When the reaction Ti* + NbCl5(g) → [1 Nb in Ti's place, with 1 Cl adsorbed]* + TiCl4(g) at a top Ti atom (originally bonded to 5 O) on clean anatase TiO$_{2}$(101) (periodic surface cell, 1.55 nm² in area) is calculated with rev-vdW-DF2//r2SCAN+rVV10 (remark: not checked against measurements), the ΔE of the conversion reaction is -0.81 eV. We ran LAK on r2SCAN geometries on As-substituted Si$_{3}$Ge (P-4m2, 1.04% of Si atoms replaced, dopant density 3.8×10²⁰ cm⁻³) (ordered alloy, neutral dopant supercell, mm2 site bonded to 2 Si and 2 Ge, cell not relaxed after doping (undoped r2SCAN lattice), no spin-orbit) (remark: the same calculation in HSE06 missed its lab check; another form is close in energy, and other methods may prefer it; the sampled k-points may miss some valleys) and found that its optical mass m$_{opt}$ with the donors replaced by host atoms and jellium at the same free-electron count is 0.440 m0 and its intraband plasma frequency of the pure host at equal electron doping with a homogeneous neutralizing background is 1.09 eV. When an In atom (bonded to 4 O; 3.34 Å from the defect) at an O vacancy (charge 0; the missing O was bonded to 3 Ga; nearest metals Ga at 2.2 Å, Ga at 2.3 Å, Ga at 2.3 Å, Zn at 2.8 Å and Ga at 3.1 Å) in amorphous 1:4:1 indium-gallium-zinc oxide is calculated with r2SCAN (remark: such values missed their lab check, which had only other elements; a learned potential made the glass; includes a lasting rearrangement of the glass), the ¹¹⁵In C_Q is -136 MHz and the electric field gradient asymmetry parameter is 0.51. We ran DD-r2SCAN on V$_{O}$ in alpha-quartz germanium oxide (net magnetization 1 μB (q = +1), 0 μB (q = 0), metastable geometry for q = +1) (remark: one charge is never the lowest (negative U); such values missed their lab check) and found that its Franck–Condon shift d$_{FC}$ in charge state +1, from the geometry of charge state 0 is 1.43 eV, its mean number of phonons emitted (Huang–Rhys factor) on relaxing in charge state +1 from the charge 0 geometry is 62, its ħω_eff, charge state q = +1, along the +1/0 configuration coordinate is 19 meV, its Franck–Condon shift d$_{FC}$ in charge state 0, from the geometry of charge state +1 is 2.11 eV, its mean number of phonons emitted (Huang–Rhys factor) on relaxing in charge state 0 from the charge +1 geometry is 59 and its ħω_eff, charge state q = 0, along the +1/0 configuration coordinate is 32 meV. We ran r2SCAN+rVV10 on Fe_5 cluster on α-cristobalite SiO$_{2}$(101) with 4.9 single silanols per nm² (energetically best arrangement flat on the substrate) (remark: may include a change of the surface itself; the flat form may be barely stable, or a saddle; the flat form isn't level) and found that its closest Fe···Fe contact within the cluster is 2.20 Å, its nearest-neighbour distance to surface O is 2.06 Å, its total Bader charge of the cluster is 0.59 e, its cluster net spin magnetic moment from Hirshfeld analysis is 14.0 μ_B and its adhesion energy of the cluster to the support, without cluster relaxation energy (positive = attractive) is 0.79 eV. When a C atom (bonded to 3 H and Si; one of 2 alike) of intact adsorbed SiMe2(NMe2)2 on bare m-HfO$_{2}$(001) surface (adsorption density 0.95 nm⁻²) is calculated with PBEsol ΔSCF on r2SCAN+rVV10 geometries (remark: its lab check passed, but had no case like this; the surface is metastable, as it has a lower form; a bond of the surface opens), the BE(C 1s) relative to E$_{vac}$ of the surface prior to adsorption (single-line experimental calibration) is 290.03 eV. When the reaction Ru(dmpd)2* → Ru(dmpd)* + dmpd* on Ru(0001) precovered with 5.0 H per nm² (1.59 nm² cell, dmpd: 2,4-dimethylpentadienyl) is calculated with harmonic transition-state theory on rev-vdW-DF2 (remark: this method missed its lab check on clean surfaces' barriers; the barrier may be far too high, as the path may not begin at the reactant's lowest pose; the search may have missed a lower arrangement of the layer; DFT didn't follow the whole path; the saddle is mainly another motion than the bond's breaking; may be too fast, as any rise to the separated fragments isn't counted), the log₁₀ of the forward rate constant k$_{f}$ (s⁻¹) at 200 °C is 4.0, the log₁₀ of the forward rate constant k$_{f}$ (s⁻¹) at 300 °C is 5.6 and the log₁₀ of the forward rate constant k$_{f}$ (s⁻¹) at 400 °C is 6.7. We ran r2SCAN-D4/SMD//B3LYP-D4 on the aqueous cleavage of the Si-N bond of SiF3-NHSi(CH3)3 (a cluster model of SiCN) by HF with H3O⁺ (3 further explicit waters, etchant at 1 mol/L, its parts already together, an alternative to the lowest path found, associative path) (remark: this method missed its lab check; rough, as a constrained structure stands in for a saddle; ωB97M-V's Si-N barriers are far below those from measured etch rates) and found that its Gibbs free energy of activation ΔG‡ at 25 °C for the greatest climb from the reactants or any previously reached minimum is 80.2 kJ mol⁻¹. When single Sr atom on Te-deficient freestanding monolayer 1H-MoTe$_{2}$, one Te atom removed from the top surface is calculated with r2SCAN+rVV10 (remark: not checked against measurements; from below, a trap on the path costs more to leave; assumes that the spin changes freely), the crossing barrier from the upper face to the lower face, with the landed adatom as initial state is 4.66 eV and the out-of-plane diffusion barrier across the sheet from the bottom side, from the landing site is 2.72 eV. When Mn$_{Al}$ in 2H-aluminium nitride (total spin moment of 3 μB in the +1 charge state and 4 μB in the 0 charge state) is calculated with r2SCAN + one-dimensional multiphonon theory with HSE06 coupling (remark: from an extrapolated curve; other routes probably dominate; such values missed their lab check badly, and real capture can be far faster), the σ$_{p}$(T = 300 K) for direct multiphonon capture of a hole at a defect of charge 0 is 8.9e-19 cm². We ran optB88-vdW//rev-vdW-DF2 on the surface reaction cyclo[C(CH$_{2}$)CCHCHCH]* -> cyclo[C(CH)CCHCHCH]* + H* on Si-terminated ZrSi$_{2}$(021) (cell setting with c < a < b) (remark: the same calculation in rev-vdW-DF2 missed its lab check; the barrier may be far too high, as the path may not begin at the reactant's lowest pose) and found that its forward barrier E$_{a}$,fwd, referenced to the adsorbed reactant is 1.00 eV. We ran HSE06 on r2SCAN geometries on an O atom (bonded to 3 Ga; 2.87 Å from the defect) at interstitial H (charge -1; as a hydroxyl; nearest metals Zn at 2.5 Å, Ga at 2.5 Å, Ga at 2.5 Å, Ga at 2.6 Å and Ga at 2.8 Å) in amorphous Ga-Zn oxide (Ga:Zn = 5:1) (remark: such values missed their lab check; a learned potential made the glass; metals trap two of the electrons; includes a lasting rearrangement of the glass) and found that its C_Q(¹⁷O) is 5.41 MHz. When a 3-atom Pt cluster on θ-TaN(0001) terminated by one monolayer of NH in the next N positions (no chemical reaction with the support) is calculated with r2SCAN+rVV10 (remark: this method missed its lab check; rests on an intact structure that is metastable against reacting with the surface; the program warned about an electronic state; the slab's magnetism may be an artefact; an idealized termination), the heaped or upright form energy, taken relative to the flat-lying form is -1.34 eV. We ran rev-vdW-DF2 on an ordered monolayer of the phosphonic acid C4H11O3P (R-PO(OH)2 → RPO3H* + H*, R = butyl, H* on a surface anion) on clean (001) surface of monoclinic ZrO$_{2}$ (areal density 2.48 nm⁻², 2-molecule supercell) (remark: this kind of calculation missed its lab check; such changes were mostly too negative; the surface may rebuild to a lower form; protons moved, so the layer isn't quite the equation's product; includes a rearrangement of the surface) and found that its WF shift vs. uncoated substrate (flat-band vacuum-level step) is -1.74 eV. We ran transition-state theory with Eckart tunneling on PW6B95-D3(BJ)//ωB97X-D3(BJ) on the gas-phase oxidative addition MoHCp(CO)2 + SiH2Cl2 → MoH(SiH2Cl)CpCl(CO)2 (remark: the same calculation in ωB97M-V missed its lab check on rates; overstated, as the saddle lies below the reactants; may be far slower at low pressure) and found that its log10 of the high-pressure-limit rate constant (cm³ molecule⁻¹ s⁻¹) at 100 °C is -9.6, its log10 of the high-pressure-limit rate constant (cm³ molecule⁻¹ s⁻¹) at 200 °C is -10.2, its log10 of the high-pressure-limit rate constant (cm³ molecule⁻¹ s⁻¹) at 300 °C is -11.1 and its log10 of the high-pressure-limit rate constant (cm³ molecule⁻¹ s⁻¹) at 400 °C is -11.8. When an α-In$_{2}$Se$_{3}$-type In$_{2}$SSe$_{2}$ monolayer ordered Se-In-S-In-Se upward (uniform P reversal with clamped lattice, initial state with the 4-coordinated metal below and the 6-coordinated metal above, s the all-atom path length) is calculated with r2SCAN+rVV10 (remark: not checked against measurements), the height of the central anion above the average metal height at s = 2.19 Å is 0.07 Å and the height of the central anion above the average metal height at s = 2.45 Å is 0.00 Å. When an O atom (bonded to 1 In and 2 Ga at 1.87 to 2.13 Å) in amorphous In-Ga-O with In:Ga = 1:5 (quenched sample no. 8, free of defects) is calculated with HSE06 on r2SCAN geometries (remark: such values missed their lab check; a learned potential made the glass), the C_Q(¹⁷O) is 5.55 MHz. When an O atom (bonded to 3 In; to 4 In without the defect; 3.61 Å from the defect) at an O vacancy holding one H (charge +1; as H on metal; the missing O was bonded to 3 In; nearest metals In at 2.1 Å, In at 2.2 Å, In at 2.3 Å, In at 3.1 Å and In at 3.2 Å) in non-crystalline In$_{2}$O$_{3}$ is calculated with r2SCAN (remark: not checked against measurements; a learned potential made the glass; without the cell's charged background, about 0.2 eV higher per unit of positive charge; with the core hole its sign may differ), the O 1s binding energy shift in the initial-state approximation, relative to the O mean in the pristine film is -0.27 eV and the initial-state O 1s core-level binding energy shift relative to the same atom in the defect-free structure is -0.40 eV. When a nearest-neighbor Al$_{Zr}$–Ti$_{Hf}$ pair in hafnium zirconate (Pc) (polar orthorhombic phase, Hf and Zr in alternate (001) planes, charge -2, spin 1/2, about C1 symmetry, nucleus: Zr with 7 O at 2.05 to 2.23 Å, 3.4 Å from the atom with the most spin) is calculated with r2SCAN on HSE06 geometries, the integrated spin magnetization in the atom's Voronoi volume is 0.006 electrons. When a nearest-neighbor N$_{C}$–H$_{i}$ pair in diamond (carbon) (total spin moment of 1 μB in the +1 charge state and 0 μB in the 0 charge state) is calculated with HISS (remark: such values missed their lab check), the emission linewidth at 0 K for electron capture by the +1 charge state is 0.71 eV. When an In atom (bonded to 5 O at 2.03 to 2.30 Å) in amorphous In-Ga-O with In:Ga = 2:1 (quenched sample no. 3, free of defects) is calculated with HSE06 on r2SCAN geometries (remark: such values missed their lab check, which had only other elements; a learned potential made the glass), the ¹¹⁵In C_Q is -377 MHz. When the recoil ejection of CuCl from the surface of clean Cu(100) + 7.9 Cl/nm² (CuCl kicked as a unit along the outward surface normal, shared ligands included, bound by 8 Cu-Cu, 1 Cu-Cl and 3 Cl-Cu bonds, Cu 1.66 Å below the topmost atom, 1.01 nm² supercell, T = 0 K, one 6.533 eV recoil trajectory) is calculated with r2SCAN molecular dynamics, the CuCl restoring force (t = 15.45 fs) is 2.25 eV/Å, the CuCl restoring force (t = 31.66 fs) is 1.87 eV/Å, the CuCl restoring force (t = 48.14 fs) is 0.91 eV/Å, the CuCl restoring force (t = 68.43 fs) is 0.73 eV/Å, the CuCl restoring force (t = 85.9 fs) is 0.89 eV/Å and the CuCl restoring force (t = 107.22 fs) is 0.83 eV/Å. We ran ωB97M-V//ωB97X-D3(BJ) on the gas-phase dissociation Hf(vinyl)(NMe2)3⁻ → Hf(vinyl)(NMe2)2⁻ + NMe2 (remark: not checked against measurements; the ion is at best metastable) and found that its reaction energy for dissociation at 0 K is 3.73 eV. We ran r2SCAN on C on Si's site next to Hf on Si's site in beta-Si3N4 (P63/m) (charge 0, atom: Hf with 5 N at 2.00 to 2.37 Å, part of the defect) and found that its QTAIM atomic charge of Hf in the ground state is 2.39 e.